compound & space group & system & functional & remark & E_form [eV] \\
\hline
strontium hexafluorogermanate (SrGeF6) & R-3, No. 148 & neutral Cu interstitial, vs. pure elements, 32 atoms/cell & HSE06 & doubtful: it includes the strain energy of another functional's geometry & 2.75 \\
Si2GeSn & Pmm2 & neutral Sn-on-Si antisite (site 2 of 4), 32-atom cell, from the pure elements & PBEsol & - & 0.14 \\
Ca3Ir4Ge4 & I-43m, No. 217 & neutral B interstitial, vs. pure elements, 33 atoms/cell & HSE06 & doubtful: it includes the strain energy of another functional's geometry & 0.70 \\
InGa2AlAs4 & I-4, No. 82 & neutral vacant In site, vs. pure elements, 40 atoms/cell & r²SCAN+D3(BJ) & - & 4.10 \\
SrZnBiH & P3m1, No. 156 & neutral vacant H site, vs. pure elements, 36 atoms/cell & WC & doubtful: it includes the strain energy of another functional's geometry & 0.72 \\
Zr2Fe3Ge & P63/mmc & neutral Zr-on-Fe antisite, 36-atom cell, from the pure elements & MACE-MPA-0 (machine-learned potential) & - & 1.49 \\
Ge2Sb4SeTe7 & Pm, No. 6 & neutral Se on the Sb site (site 1 of 4), vs. pure elements, 28 atoms/cell & r2SCAN & doubtful: it includes the strain energy of another functional's geometry & 0.77 \\
ordered BaSn0.5Ge0.5 & P21/m, No. 11 & neutral vacant Ge site, vs. pure elements, 32 atoms/cell & HSE06 & doubtful: it includes the strain energy of another functional's geometry & 1.57 \\
Ti2Si3C5 & Imm2, No. 44 & neutral vacant C site (next to 1 Si and 3 Ti), vs. pure elements, 50 atoms/cell & PBEsol & - & 1.65 \\
NbCoNiAl & F-43m & neutral Nb vacancy, 32-atom cell, from the pure elements & PET-OMat-S (machine-learned potential) & - & 0.97 \\
W4Mo3 & C2/m & neutral W vacancy (site 1 of 2), 28-atom cell, Mo-rich & PBEsol & - & 3.46 \\
K3CuC4N4 & R3c & neutral Cu vacancy, 48-atom cell, from the pure elements & r2SCAN & - & 4.16 \\
SrPb3S4 & Cmmm & neutral Sr vacancy, 32-atom cell, from the pure elements & PBEsol & - & 5.96 \\
Sc2NO & R-3m & neutral B interstitial, 28-atom cell, from the pure elements & r2SCAN & - & 3.69 \\
TaTe3 & P21/m, No. 11 & neutral Ta interstitial, supercell size: 32 atoms, chemical potential limit: Ta-rich & r²SCAN+D3(BJ) & doubtful & 1.12 \\
ordered Ga0.75Al0.25N & I-42m, No. 121 & neutral vacant Ga site (site 2 of 2), vs. pure elements, 32 atoms/cell & LDA & doubtful: it includes the strain energy of another functional's geometry & 7.39 \\